Simulation summary

Q: What does r2SCAN+SOC give for neutral antisite copper on the titanium sublattice (6-fold site) in monoclinic Ti$_{10}$CuSb$_{5}$ in C2, #5 (supercell size: 32 atoms)?
A: The density of electronic states g(E) within roughly 0.4 eV on either side of the Fermi level is 0.857 states/eV per atom.

Q: What does r2SCAN+rVV10 give for tetragonal MnPd$_{9}$Ga$_{2}$ in P4/mmm, #123 (remark: not the ground state)?
A: The density of electronic states g(E) within roughly 0.4 eV on either side of the Fermi level is 0.736 states/eV per atom, the near-E$_{F}$ spin polarization is -1.03 % and the largest atomic spin magnetic moment is 4.187 μB.

Task: estimate the r2SCAN result for the neutral platinum self-interstitial in hexagonal LaPt$_{3}$Cu$_{2}$ in P6/mmm, #191 (supercell size: 36 atoms).
Answer: density of electronic states g(E) within roughly 0.4 eV on either side of the Fermi level 0.434 states/eV per atom

Task: estimate the r2SCAN result for gold on the platinum site in tetragonal BaPtSi$_{3}$ in I4mm, #107 (sublattice concentration 1/5).
Answer: density of electronic states g(E) within roughly 0.4 eV on either side of the Fermi level 0.307 states/eV per atom

Task: estimate the r2SCAN result for monoclinic Nb$_{6}$W in C2/m, #12.
Answer: density of electronic states g(E) within roughly 0.4 eV on either side of the Fermi level 1.193 states/eV per atom

Task: estimate the r2SCAN+D3(BJ) result for molybdenum on the tantalum site in rhombohedral TaS$_{2}$ in R$\bar{3}$m, #166 (sublattice concentration 1/8).
Answer: density of electronic states g(E) within roughly 0.4 eV on either side of the Fermi level 0.471 states/eV per atom

Q: What does PBEsol give for AlW4 in I4/m?
A: The density of electronic states g(E) within roughly 0.4 eV on either side of the Fermi level is 0.489 states/eV per atom.

Task: estimate the MVS result for neutral antisite tantalum on the niobium sublattice (site 1 of 2) in rhombohedral TaNb$_{4}$C$_{5}$ in R$\bar{3}$m, #166 (supercell size: 40 atoms).
Answer: density of electronic states g(E) within roughly 0.4 eV on either side of the Fermi level 0.334 states/eV per atom

Q: What does HISS give for gallium on the palladium site in B2 PdAl in Pm$\bar{3}$m, #221 (sublattice concentration 1/16)?
A: The density of electronic states g(E) within roughly 0.4 eV on either side of the Fermi level is 0.236 states/eV per atom.

Q: What does rVV10 give for triclinic Hf$_{2}$TaSe$_{3}$Te$_{3}$ in P1, #1?
A: The density of electronic states g(E) within roughly 0.4 eV on either side of the Fermi level is 0.424 states/eV per atom.

Q: What does r2SCAN+D3(BJ) give for trigonal RhNi$_{3}$Se$_{8}$ in P$\bar{3}$m1, #164?
A: The density of electronic states g(E) within roughly 0.4 eV on either side of the Fermi level is 0.365 states/eV per atom.

Task: estimate the r2SCAN result for tin on the gallium site in monoclinic La$_{2}$Ni$_{3}$Ga$_{2}$ in P2$_{1}$/m, #11 (sublattice concentration 1/8).
Answer: density of electronic states g(E) within roughly 0.4 eV on either side of the Fermi level 0.650 states/eV per atom